Computed values

Formula & System & Theory & Remark & High-frequency dielectric constant perpendicular to the c axis & Extraordinary component of the high-frequency dielectric tensor, E ∥ c \\
\hline
wurtzite-type AlN with calcium substituted on 16.7% and tantalum on 8.33% of the cation sites & fully relaxed Al₃₆Ca₈Ta₄N₄₈ supercell, one special quasi-random structure & HSE & the same calculation in r2SCAN+rVV10 missed its lab check & 4.61 & 4.76 \\
wurtzite GaN with Ca on 16.7% of the cation sites and Hf on 16.7% of the cation sites & (0001) film at +2% biaxial strain, one quasi-random Ga32Ca8Hf8N48 cell & r²SCAN & the same calculation in r2SCAN+rVV10 missed its lab check & 5.86 & 5.93 \\
wurtzite AlN doped with Si (6.25% of cation sites), charge-compensated by cation vacancies (2.08% of cation sites) & (0001) thin film under -2% biaxial strain, one quasirandom Al₄₄Si₃N₄₈ supercell & r²SCAN & the same calculation in r2SCAN+rVV10 missed its lab check & 4.14 & 4.38 \\
wurtzite-type Al₀.₇₅Sc₀.₂₅N with zinc substituted on 4.17% and zirconium on 4.17% of the cation sites & fully relaxed Al₃₂Sc₁₂Zr₂Zn₂N₄₈ supercell, one special quasi-random structure & r²SCAN & the same calculation in r2SCAN+rVV10 missed its lab check & 5.01 & 5.25 \\
oxygen-doped wurtzite AlN (12.5% of the anion sites) with 4.17% compensating cation vacancies & variable-cell relaxation to zero stress, Al₄₆N₄₂O₆ supercell & LDA & the same calculation in r2SCAN+rVV10 missed its lab check & 4.22 & 4.42 \\
wz-Al₀.₇₅Sc₀.₂₅N with a cation-site Y concentration of 16.7% & fully relaxed Al₂₈Sc₁₂Y₈N₄₈ supercell, one special quasi-random structure & LDA & the same calculation in r2SCAN+rVV10 missed its lab check & 5.69 & 5.92 \\
Mg-doped wurtzite AlN with 12.5% cation substitution and compensating N vacancies on 4.17% of N sites & fully relaxed Al₄₂Mg₆N₄₆ supercell, one special quasi-random structure & r²SCAN & the same calculation in r2SCAN+rVV10 missed its lab check & 4.40 & 4.65 \\
wurtzite Al0.75Sc0.25N with Zr on 12.5% of the cation sites and compensating vacancies on 4.17% of the cation sites & stress-free, one quasi-random Al28Sc12Zr6N48 cell & HSE & the same calculation in r2SCAN+rVV10 missed its lab check & 5.01 & 5.24 \\
wurtzite ZnO with Na on 4.17% of the cation sites and In on 4.17% of the cation sites & stress-free, one quasi-random Zn44Na2In2O48 cell & r²SCAN & the same calculation in r2SCAN+rVV10 missed its lab check & 4.35 & 4.40 \\
wz-GaN with a cation-site Lu concentration of 16.7% & (0001) thin film under +2% biaxial strain, one quasirandom Ga₄₀Lu₈N₄₈ supercell & GGA-PBEsol & the same calculation in r2SCAN+rVV10 missed its lab check & 6.29 & 6.40 \\
wurtzite-type GaN with beryllium substituted on 16.7% and silicon on 16.7% of the cation sites & fully relaxed Ga₃₂Be₈Si₈N₄₈ supercell, one special quasi-random structure & r²SCAN & the same calculation in r2SCAN+rVV10 missed its lab check & 5.03 & 5.20 \\
wurtzite-type GaN with magnesium substituted on 8.33% and zirconium on 8.33% of the cation sites & (0001) thin film under 0% biaxial strain, one quasirandom Ga₄₀Mg₄Zr₄N₄₈ supercell & r²SCAN & the same calculation in r2SCAN+rVV10 missed its lab check & 5.58 & 5.76 \\